Relaxed structures from a DFT study of a Ga vacancy near the interface of HfO2 on GaN(0001)

They can include metastable forms and reference structures, such as a clean host or a free molecule. Learned potentials proposed many of the starting structures, and made any amorphous part.

A periodic cell (Ga74H4Hf36N75O73, charge +3), relaxed in r2SCAN:
262
Lattice="11.4785 0 0 -0.4415 11.47 0 0.3635 -0.1144 23.3649" pbc="T T T"
N 6.724 0.371 0.106
N 8.973 2.574 0.097
N 5.807 3.303 0.077
N 2.567 3.933 0.123
N 1.826 7.002 0.091
N 10.259 7.857 0.116
N 1.007 10.224 0.141
N 0.568 1.555 0.203
N 11.022 4.701 0.169
N 7.013 8.64 0.219
N 4.17 9.345 0.215
N 8.054 5.596 0.256
N 9.339 10.908 0.338
N 3.675 0.942 0.405
N 4.914 6.347 0.378
Ga 4.373 4.462 0.631
Ga 0.563 8.404 0.698
Ga 8.837 9.07 0.717
Ga 8.489 0.819 0.78
Ga 10.753 2.89 0.821
Ga 7.566 3.749 0.761
Ga 1.295 5.254 0.793
Ga 9.877 6.083 0.815
Ga 3.503 7.636 0.804
Ga 2.799 10.569 0.792
Ga 5.406 1.569 0.886
Ga 2.244 2.161 0.894
Ga 6.739 6.863 0.881
Ga 5.834 10.049 0.871
Ga -0.333 11.356 0.993
N 4.45 4.464 2.707
N 8.895 9.111 2.737
N 8.463 0.733 2.765
N 5.389 1.492 2.827
N 2.275 2.219 2.845
N 10.692 2.996 2.804
N 7.591 3.787 2.752
N 1.399 5.33 2.801
N 9.801 6.082 2.785
Ga 4.907 6.276 2.781
N 3.578 7.596 2.788
N 0.55 8.356 2.752
N 2.75 10.61 2.821
N 6.715 6.824 2.851
N 5.798 9.914 2.861
N -0.375 11.392 2.894
Ga 6.714 0.224 3.438
Ga 3.616 0.939 3.412
Ga 8.919 2.506 3.403
Ga 5.829 3.282 3.368
Ga 2.697 4.02 3.375
Ga 11.116 4.793 3.405
Ga 8.055 5.547 3.403
Ga 1.865 7.108 3.443
Ga 10.247 7.874 3.38
Ga 7.147 8.638 3.393
Ga 0.974 10.125 3.437
Ga 9.311 10.894 3.407
Ga 0.504 1.725 3.457
Ga 4.038 9.322 3.456
N 5.839 3.277 5.336
N 2.712 4.058 5.345
N 6.664 0.146 5.388
N 3.602 0.937 5.373
N 0.487 1.768 5.4
N 8.91 2.513 5.378
N 11.18 4.858 5.382
N 8.056 5.559 5.37
N 10.263 7.881 5.366
N 7.14 8.634 5.361
N 0.911 10.191 5.391
N 9.311 10.929 5.367
N 2.076 7.286 5.535
N 3.87 9.119 5.53
Ga 11.504 -0.009 6.016
Ga 8.443 0.717 6.029
Ga 5.371 1.431 5.986
Ga 2.248 2.214 5.992
Ga 10.678 3.061 6.042
Ga 7.605 3.776 6.017
Ga 1.469 5.379 6.048
Ga 9.863 6.104 6.031
Ga 8.945 9.177 6.039
Ga 5.764 9.819 6.044
Ga 2.654 10.639 6.041
Ga 4.418 4.247 6.059
Ga 7.024 6.937 6.109
N 3.483 7.716 6.06
Ga 0.518 8.444 6.066
N 3.5 7.705 7.652
N 5.368 1.512 7.911
N 2.266 2.294 7.923
N 7.582 3.805 7.948
N 4.477 4.591 7.895
N 6.668 6.885 7.949
N 11.506 0.011 7.962
N 8.446 0.731 7.972
N 10.662 3.07 8.006
N 1.374 5.359 7.98
N 9.762 6.118 7.981
N 0.442 8.424 7.997
N 8.871 9.168 7.984
N 5.777 9.916 7.959
N 2.672 10.717 7.962
Ga 4.855 6.409 8.469
Ga 6.676 0.232 8.605
Ga 3.599 1.032 8.561
Ga 0.514 1.771 8.621
Ga 8.892 2.505 8.603
Ga 5.823 3.277 8.556
Ga 2.693 4.063 8.571
Ga 8.006 5.577 8.62
Ga 1.772 7.161 8.564
Ga 4 9.456 8.553
Ga 0.9 10.22 8.604
Ga 11.08 4.86 8.664
Ga 10.166 7.897 8.682
Ga 7.114 8.704 8.669
Ga 9.334 10.947 8.671
N 4.838 6.401 10.438
N 6.676 0.22 10.535
N 3.626 1.033 10.469
N 5.798 3.282 10.454
N 2.748 4.058 10.478
N 7.954 5.602 10.539
N 1.791 7.145 10.528
N 4 9.422 10.496
N 0.908 10.22 10.519
N 0.55 1.785 10.579
N 8.878 2.497 10.56
N 10.164 7.894 10.626
N 7.099 8.699 10.59
N 9.356 10.947 10.623
N 11.086 4.879 10.657
Ga 10.658 3.047 11.099
Ga 7.534 3.793 11.076
Ga 4.51 4.571 11.093
Ga 1.454 5.31 11.133
Ga 6.63 6.914 11.115
Ga 0.454 8.465 11.129
Ga 2.687 10.736 11.082
Ga 8.419 0.683 11.195
Ga 5.376 1.518 11.174
Ga 2.353 2.288 11.155
Ga 3.54 7.678 11.178
Ga 11.557 0.002 11.287
Ga 9.678 6.136 11.328
Ga 5.738 9.958 11.269
Ga 8.86 9.175 11.38
O 10.583 2.812 12.939
O 7.497 3.68 12.929
O 4.792 4.276 12.905
O 2.044 5.297 12.93
O 6.351 6.913 12.938
H 8.823 9.252 12.925
O 2.493 11.051 12.856
O 5.36 1.323 12.967
O 2.488 2.43 13.03
O 3.368 7.873 13.046
O 0.619 8.631 12.993
O 0.32 0.1 13.144
O 8.288 0.622 13.102
O 9.201 6.233 13.087
O 5.588 9.938 13.113
Hf 8.802 2.48 13.925
Hf 1.513 7.054 13.91
Hf 0.681 1.953 14.014
Hf 6.441 5.133 14.075
Hf 3.918 0.841 14.169
Hf 5.11 8.061 14.17
Hf 3.343 4.36 14.322
Hf 1.226 10.214 14.338
O 4.694 6.047 14.61
Hf 6.873 11.099 14.646
O 11.425 5.992 14.691
O 6.801 9.019 14.95
Hf 9.421 6.192 15.029
O 8.946 4.114 15.072
O 3.087 10.445 15.147
O 1.894 0.824 15.152
O 1.477 3.43 15.217
O 10.453 1.85 15.38
O 3.979 2.565 15.437
O 2.409 5.916 15.436
O 5.553 0.406 15.541
O 7.75 1.704 15.531
O 1.447 8.293 15.487
O 7.417 6.359 15.558
O 6.043 4.113 15.757
O -0.146 10.183 15.807
O 8.543 10.727 15.866
O 4.289 8.382 16.108
O 9.691 7.955 16.229
Hf 0.685 4.965 16.35
Hf 7.821 8.842 16.632
Hf 10.693 0.181 16.685
Hf 6 2.241 16.692
Hf 4.185 10.396 16.844
Hf 9.358 3.144 16.923
O 9.955 5.277 16.882
Hf 2.524 2.219 17.021
Hf 2.983 7.142 17.003
O 6.236 10.185 17.108
Hf -0.007 8.607 17.172
O 4.64 5.858 17.305
O 2.397 4.35 17.401
Hf 6.675 5.468 17.395
O 0.838 1.223 17.536
O 0.709 6.617 17.533
O 7.526 3.458 17.589
O 11.368 3.63 17.644
O 3.547 0.519 17.685
O 6.905 7.502 17.901
O 2.07 8.92 17.861
O 9.803 1.437 18.061
O 4.433 2.848 18.076
O 10.641 10.205 18.209
O 6.101 0.933 18.347
O 8.198 9.578 18.658
Hf 3.817 4.733 18.794
O 4.437 9.838 18.839
Hf 10.386 5.601 18.885
O 8.401 5.773 18.871
O 3.087 6.745 19.087
Hf 6.382 10.6 19.134
Hf 11.542 2.249 19.19
O 5.869 4.856 19.219
O 10.339 7.636 19.153
O 2.21 2.627 19.333
Hf 4.288 1.165 19.599
O 10.066 3.69 19.659
Hf 7.937 7.599 19.686
Hf 2.862 8.961 19.706
Hf 9.633 10.486 19.96
O 11.392 0.57 20.328
O 2.318 10.745 20.329
O 8.345 0.173 20.432
O 6.446 8.953 20.433
O 1.39 5.064 20.592
O 5.686 0.06 20.737
O 5.531 2.511 20.676
O 1.31 7.903 20.793
O 3.926 4.726 20.977
O 9.014 8.759 21.029
Hf 6.196 4.388 21.078
O 10.104 5.868 21.113
O 6.853 6.474 21.218
O 3.989 7.925 21.163
O 0.239 2.848 21.3
O 7.947 3.389 21.274
Hf 2.586 6.439 21.316
Hf 10.812 7.841 21.296
O 11.151 9.873 21.274
O 2.97 1.467 21.396
Hf 2.18 3.326 21.409
Hf 7.059 1.314 21.499
Hf 1.429 -0.047 21.619
Hf 10.008 3.89 21.671
Hf 5.796 8.065 22.009
H 8.332 5.703 22.623
H 3.986 0.916 22.748
H 9.811 10.792 22.691

A periodic cell (Ga74H4Hf36N75O73, charge +1, net moment 2 μB), relaxed in r2SCAN:
262
Lattice="11.4785 0 0 -0.4415 11.47 0 0.3635 -0.1144 23.3649" pbc="T T T"
N 6.718 0.406 0.093
N 8.95 2.589 0.091
N 5.78 3.345 0.095
N 2.567 3.95 0.115
N 4.911 6.343 0.077
N 1.817 7.004 0.075
N 10.248 7.861 0.098
N 0.997 10.238 0.115
N 0.56 1.565 0.198
N 10.979 4.713 0.157
N 6.998 8.622 0.21
N 4.172 9.344 0.191
N 8.01 5.624 0.275
N 9.326 10.91 0.336
N 3.672 0.958 0.381
Ga 4.37 4.542 0.689
Ga 0.557 8.413 0.667
Ga 8.818 9.062 0.716
Ga 2.799 10.577 0.742
Ga 8.483 0.833 0.784
Ga 10.733 2.897 0.817
Ga 7.547 3.772 0.778
Ga 1.265 5.249 0.763
Ga 9.835 6.098 0.823
Ga 3.548 7.582 0.754
Ga 5.843 10.067 0.82
Ga 5.395 1.606 0.885
Ga 2.242 2.178 0.889
Ga 6.624 6.846 0.921
Ga -0.341 11.363 0.99
N 4.436 4.564 2.717
N 3.578 7.598 2.682
N 0.529 8.369 2.702
N 8.894 9.115 2.729
N 8.466 0.747 2.762
N 5.377 1.532 2.824
N 2.274 2.226 2.837
N 10.68 2.993 2.798
N 7.57 3.807 2.76
N 1.364 5.308 2.758
N 9.77 6.091 2.786
N 6.646 6.843 2.848
N 5.822 9.953 2.805
N 2.738 10.633 2.766
N -0.37 11.391 2.891
Ga 4.853 6.341 3.321
Ga 1.843 7.095 3.294
Ga 4.055 9.35 3.29
Ga 6.708 0.258 3.428
Ga 3.614 0.944 3.411
Ga 8.899 2.526 3.41
Ga 5.791 3.334 3.395
Ga 2.692 4.029 3.387
Ga 11.085 4.796 3.403
Ga 8.009 5.58 3.427
Ga 10.243 7.876 3.381
Ga 7.143 8.65 3.396
Ga 0.984 10.119 3.419
Ga 9.31 10.898 3.413
Ga 0.503 1.729 3.463
N 2.701 4.019 5.349
N 4.622 6.617 5.339
N 2.214 7.2 5.341
N 3.952 8.985 5.332
N 6.661 0.199 5.373
N 3.618 0.879 5.37
N 0.499 1.746 5.404
N 8.885 2.534 5.378
N 5.757 3.377 5.358
N 11.127 4.855 5.373
N 7.951 5.626 5.385
N 10.315 7.862 5.361
N 7.17 8.644 5.354
N 0.962 10.136 5.377
N 9.33 10.916 5.369
N 3.594 7.605 5.589
Ga 8.457 0.723 6.021
Ga 5.358 1.519 5.98
Ga 2.284 2.205 5.994
Ga 10.668 3.043 6.039
Ga 7.554 3.818 6.006
Ga 4.397 4.626 6.021
Ga 1.436 5.297 6.04
Ga 9.771 6.107 6.025
Ga 6.638 6.934 6.045
Ga 8.95 9.136 6.034
Ga 5.844 9.857 6.027
Ga 2.716 10.556 6.032
Ga 11.098 11.424 6.012
Ga 0.592 8.381 6.06
N 5.381 1.527 7.909
N 2.302 2.231 7.929
N 7.57 3.805 7.947
N 4.456 4.68 7.935
N 5.839 9.936 7.938
N 8.48 0.719 7.964
N 10.668 3.027 8.001
N 1.353 5.289 7.968
N 9.75 6.093 7.977
N 6.611 6.892 7.968
N 0.563 8.318 7.992
N 8.926 9.136 7.981
N 2.784 10.56 7.956
N 11.127 11.418 7.957
Ga 3.641 0.944 8.539
Ga 5.775 3.335 8.53
Ga 6.695 0.241 8.586
Ga 0.539 1.732 8.603
Ga 8.883 2.505 8.584
Ga 2.725 4.035 8.561
Ga 11.07 4.832 8.647
Ga 7.953 5.608 8.585
Ga 4.706 6.585 8.623
Ga 7.141 8.664 8.642
Ga 4.129 9.236 8.633
Ga 0.975 10.136 8.591
Ga 9.368 10.919 8.649
Ga 1.944 7.05 8.666
Ga 10.228 7.855 8.658
N 5.791 3.271 10.45
N 6.693 0.209 10.527
N 3.638 0.993 10.454
N 2.749 4.031 10.492
N 7.956 5.597 10.53
N 0.933 10.183 10.516
N 0.559 1.756 10.57
N 8.88 2.486 10.55
N 4.849 6.378 10.597
N 10.179 7.875 10.61
N 7.113 8.687 10.588
N 4.028 9.411 10.596
N 9.375 10.934 10.609
N 11.088 4.849 10.653
N 1.772 7.104 10.68
Ga 7.531 3.788 11.047
Ga 2.367 2.256 11.131
Ga 10.663 3.02 11.076
Ga 4.511 4.547 11.127
Ga 6.644 6.904 11.144
Ga 2.708 10.709 11.095
Ga 8.436 0.671 11.171
Ga 5.387 1.502 11.152
Ga 1.449 5.263 11.177
Ga 0.451 8.44 11.159
Ga 11.577 -0.026 11.269
Ga 9.684 6.115 11.303
Ga 3.545 7.661 11.258
Ga 5.769 9.95 11.284
Ga 8.873 9.158 11.353
O 10.596 2.804 12.929
O 7.507 3.674 12.912
H 8.854 9.245 12.902
O 2.492 11.036 12.871
O 5.362 1.295 12.953
O 2.503 2.382 13.021
O 4.812 4.239 12.951
O 2.074 5.254 12.978
O 6.408 6.912 12.991
O 0.6 8.647 13.031
O 0.327 0.092 13.139
O 8.305 0.617 13.091
O 9.228 6.228 13.076
O 3.374 7.895 13.136
O 5.643 9.945 13.142
Hf 8.812 2.478 13.902
Hf 1.527 7.052 13.895
Hf 0.7 1.945 13.992
Hf 6.463 5.112 14.082
Hf 3.919 0.837 14.159
Hf 5.146 8.046 14.201
Hf 1.231 10.207 14.349
Hf 3.373 4.365 14.36
O 4.716 6.046 14.626
Hf 6.881 11.095 14.626
O 11.436 5.986 14.686
Hf 9.429 6.196 15.015
O 6.824 9.017 14.978
O 8.935 4.117 15.052
O 1.882 0.821 15.166
O 1.488 3.421 15.215
O 3.089 10.457 15.17
O 10.46 1.86 15.377
O 2.418 5.932 15.444
O 5.569 0.404 15.54
O 7.752 1.714 15.514
O 3.987 2.544 15.45
O 1.451 8.283 15.497
O 7.433 6.335 15.573
O 6.032 4.109 15.772
O -0.148 10.178 15.813
O 8.555 10.742 15.866
O 4.304 8.394 16.131
O 9.7 7.954 16.229
Hf 0.698 4.964 16.335
Hf 10.71 0.194 16.679
Hf 6.011 2.237 16.687
Hf 7.847 8.867 16.651
Hf 9.367 3.151 16.903
O 9.977 5.265 16.855
Hf 4.201 10.411 16.852
Hf 2.525 2.218 17.026
Hf 2.985 7.155 17.006
O 6.247 10.192 17.129
Hf -0.004 8.605 17.18
O 4.657 5.875 17.312
O 2.424 4.348 17.376
Hf 6.69 5.472 17.413
O 0.841 1.228 17.549
O 0.702 6.605 17.54
O 7.538 3.457 17.583
O 11.381 3.64 17.646
O 3.55 0.526 17.701
O 6.921 7.516 17.899
O 2.061 8.921 17.869
O 9.806 1.448 18.052
O 4.438 2.846 18.088
O 10.651 10.215 18.21
O 6.109 0.939 18.349
O 8.213 9.605 18.66
Hf 3.837 4.736 18.783
O 8.424 5.784 18.817
O 4.435 9.857 18.848
Hf 10.406 5.607 18.865
O 3.074 6.737 19.08
O 10.353 7.647 19.137
Hf 11.535 2.268 19.196
O 5.874 4.865 19.248
Hf 6.389 10.598 19.153
O 2.177 2.678 19.331
Hf 4.313 1.177 19.609
O 10.06 3.709 19.656
Hf 7.962 7.599 19.678
Hf 2.859 8.976 19.712
Hf 9.641 10.504 19.959
O 11.397 0.585 20.327
O 2.33 10.757 20.345
O 8.354 0.196 20.436
O 6.457 8.938 20.412
O 1.339 5.105 20.645
O 5.701 0.08 20.742
O 5.534 2.534 20.693
O 1.317 7.921 20.793
O 3.888 4.72 20.948
O 9.027 8.777 21.02
Hf 6.157 4.437 21.149
O 10.073 5.895 21.09
O 3.993 7.944 21.131
O 6.92 6.479 21.155
O 0.217 2.863 21.303
O 7.924 3.435 21.288
Hf 2.597 6.449 21.319
Hf 10.818 7.849 21.291
O 11.159 9.885 21.262
O 2.959 1.491 21.376
Hf 2.162 3.349 21.407
Hf 7.072 1.354 21.5
Hf 1.429 -0.03 21.622
Hf 9.99 3.923 21.672
Hf 5.806 8.027 22.002
H 8.28 5.743 22.646
H 3.992 0.952 22.726
H 9.797 10.796 22.689

A periodic cell (Ga74H4Hf36N75O73, charge -3), relaxed in r2SCAN:
262
Lattice="11.4785 0 0 -0.4415 11.47 0 0.3635 -0.1144 23.3649" pbc="T T T"
N 6.708 0.406 0.081
N 8.929 2.582 0.059
N 5.776 3.34 0.064
N 2.552 3.968 0.105
N 4.884 6.357 0.088
N 1.83 7.014 0.149
N 10.249 7.866 0.108
N 0.982 10.227 0.12
N 0.558 1.565 0.157
N 10.976 4.716 0.155
N 6.991 8.618 0.191
N 4.155 9.319 0.199
N 3.655 0.954 0.341
N 8 5.617 0.255
N 9.313 10.914 0.317
Ga 4.369 4.544 0.721
Ga 0.556 8.406 0.749
Ga 8.8 9.067 0.723
Ga 8.466 0.827 0.793
Ga 10.718 2.89 0.798
Ga 7.534 3.769 0.784
Ga 1.26 5.26 0.834
Ga 9.821 6.097 0.824
Ga 5.825 10.058 0.848
Ga 2.789 10.568 0.772
Ga 5.377 1.597 0.88
Ga 2.235 2.181 0.878
Ga 6.617 6.842 0.942
Ga 3.553 7.583 0.923
Ga -0.352 11.365 0.98
N 7.559 3.795 2.749
N 4.435 4.551 2.694
N 8.866 9.124 2.71
N 2.716 10.645 2.738
N 8.451 0.744 2.751
N 5.361 1.514 2.802
N 2.251 2.228 2.807
N 10.659 2.976 2.764
N 1.352 5.319 2.8
N 9.754 6.081 2.765
N 6.654 6.842 2.829
N 3.565 7.598 2.836
N 0.517 8.357 2.752
N 5.815 9.955 2.779
N 11.081 11.401 2.87
Ga 6.691 0.24 3.444
Ga 3.591 0.945 3.419
Ga 8.883 2.515 3.414
Ga 5.774 3.315 3.409
Ga 2.697 4.03 3.385
Ga 11.061 4.779 3.391
Ga 7.992 5.575 3.44
Ga 10.199 7.874 3.37
Ga 7.107 8.646 3.413
Ga 0.975 10.132 3.413
Ga 9.291 10.894 3.416
Ga 0.49 1.731 3.459
Ga 4.872 6.321 3.506
Ga 4.041 9.392 3.484
Ga 1.837 7.102 3.568
N 2.695 4.011 5.33
N 11.019 4.749 5.34
N 10.117 7.872 5.323
N 4.048 9.5 5.343
N 6.71 0.214 5.376
N 3.567 0.983 5.361
N 0.476 1.745 5.4
N 8.875 2.497 5.373
N 5.792 3.239 5.352
N 8.018 5.562 5.38
N 4.979 6.228 5.356
N 7.102 8.627 5.36
N 0.922 10.171 5.353
N 9.31 10.907 5.369
N 1.642 7.05 5.529
Ga 1.313 5.208 5.919
Ga 0.371 8.422 5.932
Ga 8.442 0.715 6.016
Ga 5.354 1.458 5.965
Ga 2.265 2.243 5.988
Ga 10.622 3.003 6.036
Ga 7.542 3.785 5.986
Ga 4.466 4.566 5.969
Ga 9.763 6.081 5.997
Ga 6.614 6.84 5.982
Ga 8.831 9.134 6.024
Ga 5.743 9.871 5.984
Ga 2.725 10.619 5.982
Ga 11.078 11.424 6.002
Ga 1.952 7.142 7.659
N 5.375 1.459 7.916
N 2.272 2.255 7.939
N 7.575 3.776 7.949
N 4.48 4.523 7.924
N 1.384 5.285 7.902
N 0.47 8.39 7.905
N 5.812 9.891 7.949
N 2.698 10.665 7.944
N 11.535 -0.037 7.959
N 8.468 0.707 7.975
N 10.669 3.037 8.011
N 9.785 6.085 7.967
N 6.687 6.854 7.956
N 8.892 9.132 7.986
Ga 3.606 0.977 8.543
Ga 5.793 3.241 8.534
Ga 2.72 4.049 8.55
N 3.522 7.587 8.53
Ga 6.689 0.189 8.585
Ga 0.528 1.732 8.597
Ga 8.89 2.492 8.582
Ga 11.125 4.855 8.631
Ga 8.005 5.579 8.57
Ga 4.934 6.293 8.555
Ga 10.227 7.86 8.637
Ga 7.119 8.634 8.63
Ga 4.048 9.429 8.572
Ga 0.943 10.141 8.572
Ga 9.352 10.904 8.641
N 6.702 0.178 10.536
N 3.636 0.981 10.475
N 5.806 3.218 10.47
N 2.754 4.026 10.498
N 7.979 5.57 10.525
N 0.928 10.165 10.517
N 0.561 1.744 10.574
N 8.891 2.467 10.557
N 11.106 4.837 10.647
N 4.918 6.273 10.556
Ga 3.456 7.575 10.607
N 10.178 7.868 10.6
N 7.106 8.655 10.588
N 4.033 9.433 10.573
N 9.376 10.916 10.61
Ga 7.539 3.77 11.038
Ga 2.37 2.247 11.13
Ga 10.673 3.014 11.066
Ga 6.648 6.874 11.147
Ga 2.702 10.683 11.113
Ga 8.441 0.653 11.162
Ga 5.394 1.457 11.171
Ga 4.525 4.499 11.153
Ga 1.459 5.24 11.218
Ga 0.433 8.442 11.213
Ga 11.579 -0.041 11.27
Ga 9.699 6.105 11.283
N 1.755 7.093 11.292
Ga 8.863 9.137 11.34
Ga 5.759 9.91 11.277
O 10.619 2.823 12.928
O 7.52 3.681 12.909
H 8.833 9.238 12.892
O 2.501 11.017 12.895
O 5.388 1.256 12.983
O 2.528 2.325 13.027
O 4.833 4.22 12.985
O 2.092 5.116 13.046
O 6.412 6.915 12.993
O 0.33 0.105 13.136
O 8.334 0.63 13.087
O 9.216 6.234 13.055
O 0.483 8.702 13.102
O 5.705 9.96 13.14
O 3.331 8.116 13.444
Hf 1.642 7.083 13.707
Hf 8.832 2.493 13.888
Hf 0.725 1.936 13.984
Hf 6.483 5.13 14.079
Hf 3.912 0.827 14.177
Hf 5.131 8.062 14.211
Hf 3.401 4.38 14.413
Hf 1.255 10.161 14.366
O 4.732 6.062 14.632
Hf 6.876 11.111 14.595
O 11.446 6.01 14.661
O 8.955 4.14 15.029
Hf 9.463 6.229 14.987
O 6.81 9.059 15.023
O 1.877 0.823 15.183
O 1.508 3.399 15.244
O 3.104 10.496 15.229
O 10.46 1.875 15.369
O 2.41 5.966 15.405
O 7.753 1.756 15.502
O 4.006 2.521 15.486
O 1.422 8.281 15.502
O 5.599 0.406 15.565
O 7.446 6.339 15.577
O 6.022 4.12 15.769
O 11.319 10.206 15.799
O 8.544 10.776 15.88
O 9.69 7.979 16.221
O 4.331 8.43 16.197
Hf 0.702 4.998 16.28
Hf 10.715 0.217 16.673
Hf 6.012 2.254 16.688
Hf 7.846 8.902 16.677
O 9.957 5.291 16.842
Hf 9.37 3.18 16.88
Hf 4.223 10.436 16.892
Hf 2.516 2.249 17.041
Hf 2.97 7.191 16.956
Hf 0.007 8.616 17.135
O 6.256 10.194 17.201
O 2.455 4.386 17.329
O 4.67 5.895 17.297
Hf 6.692 5.5 17.41
O 0.672 6.602 17.539
O 0.839 1.241 17.56
O 7.542 3.485 17.576
O 11.381 3.661 17.608
O 3.543 0.548 17.743
O 6.926 7.537 17.917
O 2.037 8.937 17.875
O 9.797 1.48 18.039
O 4.43 2.863 18.117
O 10.64 10.232 18.19
O 6.12 0.948 18.351
O 8.217 9.611 18.698
Hf 3.827 4.789 18.779
Hf 10.409 5.65 18.834
O 8.425 5.816 18.817
O 4.424 9.888 18.895
O 3.055 6.756 19.031
O 10.374 7.675 19.148
Hf 11.519 2.302 19.188
Hf 6.396 10.597 19.208
O 2.101 2.796 19.313
O 5.868 4.893 19.251
Hf 4.355 1.188 19.616
O 10.07 3.761 19.641
Hf 7.956 7.611 19.718
Hf 2.854 8.931 19.712
Hf 9.664 10.511 19.956
O 11.425 0.595 20.31
O 2.354 10.7 20.414
O 8.377 0.215 20.456
O 6.452 8.936 20.453
O 5.559 2.548 20.689
O 5.728 0.107 20.766
O 1.34 5.158 20.754
O 3.888 4.733 20.946
O 1.349 7.91 20.856
O 9.043 8.788 21.036
O 10.055 5.928 21.085
O 4.008 7.906 21.103
Hf 6.141 4.458 21.16
O 6.917 6.478 21.174
O 11.175 9.888 21.242
O 2.95 1.517 21.297
O 11.661 2.882 21.293
O 7.928 3.47 21.269
Hf 10.838 7.853 21.316
Hf 2.127 3.373 21.419
Hf 7.101 1.392 21.531
Hf 2.628 6.457 21.456
Hf 1.445 -0.042 21.632
Hf 9.98 3.961 21.672
Hf 5.78 8.024 22.066
H 8.252 5.744 22.631
H 3.992 0.94 22.688
H 9.768 10.805 22.67
